Calculated properties

* silver cadmium tin sulfide (Ag$_2$CdSnS$_4$) [Pm]: r²SCAN formation energy -0.4 eV per atom [expt.: Ag2CdSnS4 (phase not stated): formation enthalpy -383.3 kJ/mol (298 K)]
* Ca3CuAl3Si2 [P-62m]: MACE-MPA-0 (machine-learned potential) formation energy -0.4 eV per atom
* indium lead oxide (InPbO$_3$) [P-31m]: LAK (remark: doubtful: it includes the strain energy of another functional's geometry) formation energy -1.4 eV per atom
* intermetallic Cu$_5$Sn$_2$ [P4/mmm]: OFR2 (remark: doubtful: it includes the strain energy of another functional's geometry) formation energy 0.1 eV per atom
* intermetallic MgLaYAl [F-43m]: MS1 formation energy -0.3 eV per atom
* ZrSi$_4$C$_5$ [I-4]: r²SCAN formation energy -0.2 eV per atom
* intermetallic WMo$_2$Mn [F-43m]: MACE-MPA-0 (machine-learned potential) formation energy 0.1 eV per atom
* VGeP [P4/nmm]: N12 formation energy -0.5 eV per atom
* Li2AlO2F [P-3m1]: PBEsol formation energy -2.9 eV per atom
* Li$_2$TeS$_3$ [Cc]: mBEEF (remark: doubtful: it includes the strain energy of another functional's geometry) formation energy -0.8 eV per atom
* magnesium cadmium zinc selenide (Mg$_2$CdZn$_2$Se$_5$) [I-4m2]: OFR2 formation energy -0.9 eV per atom
* lead indium tantalate [P4/mmm]: HSE06 formation energy -1.8 eV per atom
* Si$_3$Al$_5$ [Cmmm]: HSE06 formation energy 0.2 eV per atom
* Li$_3$Fr$_2$I$_2$Br$_3$ [C2/m]: GAM (remark: doubtful: it includes the strain energy of another functional's geometry) formation energy -1.5 eV per atom
* barium scandium copper silicide (BaScCu$_2$Si$_2$) [P-3m1]: PBEsol formation energy -0.5 eV per atom
* TiNbMoSi6 [P2]: MACE-MPA-0 (machine-learned potential) formation energy -0.5 eV per atom
* AlCs2Cl5 [No. 123]: HSE06 formation energy -1.9 eV per atom
* intermetallic LaYCo [Immm]: r2SCAN-L formation energy -0.1 eV per atom
* BaSr3Mg2P4 [Cm]: WC (remark: doubtful: it includes the strain energy of another functional's geometry) formation energy -1.0 eV per atom
* TiSnS3Se [Pm]: LDA (remark: doubtful: it includes the strain energy of another functional's geometry) formation energy -0.8 eV per atom
* AlKGeO$_4$ [I-4]: PBEsol+D3(BJ) formation energy -2.3 eV per atom
* ScYPtGa [Amm2]: PET-OMAD-S (machine-learned potential) formation energy -0.9 eV per atom
* intermetallic Rh$_2$Ni [Immm]: r2SCAN+rVV10 (remark: doubtful: it includes the strain energy of another functional's geometry) formation energy 0.0 eV per atom
* intermetallic CuSn$_2$ [Fm-3m]: PET-OMAD-S (machine-learned potential) formation energy 0.0 eV per atom